| compound | space group | method | result |
|---|---|---|---|
| AcLiPH | No. 129 | r2SCAN | conduction-band density-of-states effective mass 0.61 mₑ; conduction-band effective DOS at 300 K 1.2e+19 per cm³; energy offset of the second conduction band from the first 1.26 eV; effective mass (holes) 0.97 mₑ; valence band DOS mass 2.2 mₑ; effective valence band density of states (300 K) 8e+19 per cm³ |
| NaTlF4 (sodium thallium fluoride) | No. 123 | r2SCAN | conduction-band density-of-states effective mass 0.50 mₑ; conduction-band effective DOS at 300 K 8.8e+18 per cm³; effective mass (holes) 3.3 mₑ; valence band DOS mass 4.3 mₑ; effective valence band density of states (300 K) 2.2e+20 per cm³; energy separation between the two highest valence bands 0.02 eV |